r2SCAN on r2SCAN+rVV10 geometries predicts that a surface O atom (bonded to 2 Zr, and to Si of the adsorbate; 0.1 Å above the adsorbate-free surface's top heavy atom) beside reacted SiHMe3 (split into C3H9Si (on O) and H (on Zr)) on bare, unpassivated (-111) surface of the monoclinic polymorph of ZrO2 (surface concentration Γ = 0.75 nm⁻²) (remark: other products may be lower) has a ground-state partial charge on O from Bader analysis of -1.50 e and a Bader charge on O in the core-hole state, including the charge of the hole of -0.89 e.
r2SCAN predicts that the (S_O–V_Si) defect complex in low quartz (silica) (charge -2, atom: O with 1 Si at 1.62 Å and 1 S at 1.71 Å, 1.4 Å from the defect) has a ground-state q_Bader(O) of -1.35 e and a change in O Bader charge relative to the perfect crystal of 0.27 e.
r2SCAN on r2SCAN+rVV10 geometries predicts that a surface O atom (bonded to 3 Hf, and to Hf of the adsorbate; 0.9 Å below the adsorbate-free surface's top heavy atom) beside the adsorbed product of the step O-H* + O-HfBr3* → (O)2HfBr2* + HBr (earlier: HfBr4 binds at O-H and loses Br as HBr) on hydroxylated m-HfO2(-111) slab with 2.3 singly coordinated and 2.3 bridge-bonded OH groups per nm² of surface (surface concentration Γ = 0.76 nm⁻²) (remark: the product may have lower forms) has a ground-state partial charge on O from Bader analysis of -1.35 e and a Bader charge on O in the core-hole state, including the charge of the hole of -0.83 e.
r2SCAN predicts that the (W_In–O_i) defect complex in InGaZnO4 (IGZO) in P2/m, no. 10 (Ga and Zn ordered in rows, charge +1, on the In site with 6 O at 2.17 to 2.23 Å, atom: O with 1 W at 1.99 Å, 2 In at 2.08 Å and 4 O at 2.29 to 2.39 Å, part of the defect) has a ground-state q_Bader(O) of -1.11 e.
r2SCAN on r2SCAN+rVV10 geometries predicts that an O atom (bonded to H and C, and to 2 Mo of the surface) of intact adsorbed BuOH on Mo(110), with half a layer of O in threefold hollows (2×1) (coverage 0.89 per nm²) has a ground-state partial charge on O from Bader analysis of -1.23 e, a Bader charge on O in the core-hole state, including the charge of the hole of -0.83 e and a Bader electrons gained by the adsorbate upon core-hole creation (overestimates the charge transfer) of 0.35.
r2SCAN on r2SCAN+rVV10 geometries gives a surface O atom (bonded to 6 La; 1.9 Å below the adsorbate-free surface's top heavy atom) beside the adsorbed product of the step Hf(NMe2)4 → Hf(NMe2)3* + NMe2* on bare hexagonal La2O3(0001) (coverage 0.83 per nm²) (remark: the product may have lower forms; a little less sure, as it converged slowly) a Bader charge on O in the core-hole state, including the charge of the hole of -0.87 e.
r2SCAN on r2SCAN+rVV10 geometries predicts that a surface O atom (bonded to 3 Al, and to In of the adsorbate; 0.2 Å below the adsorbate-free surface's top heavy atom; one of 3 alike) beside reacted InMe3 (split into CH3In (on O) and 2 × CH3 (on Al)) on clean α-Al2O3(0001) slab (surface concentration Γ = 0.73 nm⁻²) (remark: other products may be lower) has a ground-state partial charge on O from Bader analysis of -1.60 e, a Bader charge on O in the core-hole state, including the charge of the hole of -0.94 e and a max–min spread in initial-state O 1s chemical shifts among like atoms of 0.10 eV.
r2SCAN predicts that the (Cl_O–N_O) defect complex in β-gallium oxide in C2/m, no. 12 (defect charge 0, O sites with CN = 3 (host O–Ga 1.84–1.94 Å) and CN = 4 (host O–Ga 1.87–2.07 Å)) has an avg. Bader charge (4 O sites, 3.8 Å from defect center) of -1.30 e, an avg. Bader charge (2 O sites, 3.9 Å from defect center) of -1.28 e and a Q_O (Bader, single atom at r = 4.4 Å from the defect centre) of -1.30 e.
r2SCAN on r2SCAN+rVV10 geometries gives an O atom (in O2; bonded to O, and to Ge of the surface; one of 2 alike) of reacted O3 (split into O (on Ge) and O2 (on Ge)) on bare Ge(100), with buckled dimers (p(2×2)) (coverage 0.78 per nm²) (remark: other products may be lower) a ground-state partial charge on O from Bader analysis of -0.64 e.
r2SCAN on r2SCAN+rVV10 geometries gives an O atom (in CH3O; bonded to C, and to Si of the surface) of reacted HCHO (turned into CH3O (with H from the slab, on Si)) on H-terminated Si(100)-(2×1) (one H per dimer atom) (surface concentration Γ = 0.85 nm⁻²) (remark: other products may be lower) a ground-state partial charge on O from Bader analysis of -1.39 e, a Bader charge on O in the core-hole state, including the charge of the hole of -0.80 e and a Bader electrons gained by the adsorbate upon core-hole creation (overestimates the charge transfer) of 0.23.
r2SCAN gives an O atom (bonded to 1 Mg at 1.91 Å and 2 Hf at 2.00 to 2.04 Å; bonded to the added Mg; 4.2 Å into the amorphous HfO2 from the electrode's outer plane) at Mg on Hf's site (3.1 Å into the amorphous HfO2 from the electrode's outer plane) in a stack of amorphous HfO2 between TiN(001) electrodes with 5.2 more O per nm² (remark: one small model of the interface; the stack has a lower, rebuilt form) a Bader partial charge q of oxygen (ground state) of -1.38 e and an increase in electron population on the core-hole atom from states within about 1 eV of the Fermi energy of 0.00.
r2SCAN gives Sc on Zn's site in wurtzite ZnO in P63mc (charge +1, atom: O with 1 Sc at 2.00 Å and 3 Zn at 2.02 Å, 2.0 Å from the defect) a ground-state q_Bader(O) of -1.30 e and a change in O Bader charge relative to the perfect crystal of -0.03 e.
r2SCAN on r2SCAN+rVV10 geometries predicts that a surface O atom (bonded to H, and to Si of the adsorbate; 1.7 Å above the adsorbate-free surface's top heavy atom) beside reacted SiH3(NiPr2) (split into C6H14NSi (on Ir and O), 2 × H (on Ir) and OH (with O from the slab, with no bond to the surface)) on Ir(111)-(2×2) with 0.25 ML of O in fcc sites (surface concentration Γ = 0.98 nm⁻²) (remark: other products may be lower) has a ground-state partial charge on O from Bader analysis of -1.45 e and a Bader charge on O in the core-hole state, including the charge of the hole of -0.93 e.
r2SCAN gives a vanadium-on-In substitution in bixbyite indium oxide in Ia-3, no. 206 (+2 charge state, on the indium site with 6 oxygen neighbors between 2.13 and 2.23 Å) an avg. Bader charge (4 O sites, 1.8 Å from defect center) of -1.14 e, an avg. Bader charge (2 O sites, 2.3 Å from defect center) of -1.25 e, an avg. Bader charge (4 In sites, 3.4 Å from defect center) of 1.93 e, an avg. Bader charge (2 In sites, 3.5 Å from defect center) of 1.93 e and an avg. Bader charge (5 In sites, 3.8 Å from defect center) of 1.93 e.
r2SCAN gives the (Zn_Sn–H_i) defect complex in cassiterite (tin dioxide) (in the q = -1 charge state) a Q_O (Bader, single atom at r = 1.4 Å from the defect centre) of -1.31 e, a Q_O (Bader, single atom at r = 1.7 Å from the defect centre) of -1.28 e, a Q_O (Bader, single atom at r = 2.2 Å from the defect centre) of -1.28 e, a Q_O (Bader, single atom at r = 2.4 Å from the defect centre) of -1.28 e, a Q_O (Bader, single atom at r = 2.7 Å from the defect centre) of -1.27 e and a Q_Sn (Bader, single atom at r = 2.7 Å from the defect centre) of 2.58 e.
r2SCAN on r2SCAN+rVV10 geometries gives an O atom (bonded to O, and to Si of the surface) of intact adsorbed O2 on clean β-Si3N4(0001) surface (surface concentration Γ = 0.67 nm⁻²) (remark: the surface is metastable, as it has a lower form; at best metastable, as a reacted form is lower; less sure, as electrons probably drifted into a level that the hole pulls down) a Bader charge on O in the core-hole state, including the charge of the hole of -0.51 e and a Bader electrons gained by the adsorbate upon core-hole creation (overestimates the charge transfer) of 0.59.
r2SCAN predicts that an O atom (bonded to 3 W at 2.06 to 2.23 Å and 1 Hf at 2.06 Å; 1.2 Å outside the electrode's outer plane) in a stack of monoclinic-phase HfO2(010) capacitor with W(110) electrodes and 5.6 excess O atoms per nm² (remark: one small model of the interface) has a Bader partial charge q of oxygen (ground state) of -1.29 e.
r2SCAN on r2SCAN+rVV10 geometries gives a surface O atom (bonded to H and Ga; accepting an H bond from N; level with the surface's top heavy atom; one of 6 alike) of (10-10)-oriented GaN whose outermost Ga atoms each carry one OH and whose outermost N atoms each carry one H a ground-state partial charge on O from Bader analysis of -1.28 e and a Bader charge on O in the core-hole state, including the charge of the hole of -0.83 e.
r2SCAN predicts that the (H_i–O_i) defect complex in cubic yttrium oxide (charge +1, atom: O with 1 H at 0.99 Å, 4 Y at 2.37 to 2.81 Å and 1 O at 2.72 Å, 1.0 Å from the defect) has a ground-state q_Bader(O) of -1.44 e and a change in O Bader charge relative to the perfect crystal of 0.03 e.
r2SCAN on r2SCAN+rVV10 geometries predicts that an O atom (in CO2; bonded to C; accepting an H bond from O) of reacted CO2 (inserted into a surface Ge-Si bond) on Si0.5Ge0.5(100) with every Si–Ge dimer saturated by OH (on Si) and H (on Ge), adjacent dimers in a row oppositely oriented (surface concentration Γ = 0.82 nm⁻²) (remark: one random arrangement of the alloy; other products may be lower) has a ground-state partial charge on O from Bader analysis of -1.19 e.
r2SCAN predicts that an added oxygen atom in amorphous Ta75Si25 (in one cell, at the most stable site, with nearby atoms Ta 2.13, Ta 2.17, Ta 2.19, Ta 2.21, Ta 2.22, Ta 2.47 Å away) (remark: a learned potential made the glass) has a partial charge on oxygen from Bader analysis of -1.40 e, an approximate volume change per added O atom of 3.0 Å³ and a Δr_max over all host atoms (found for Ta) of 0.22 Å.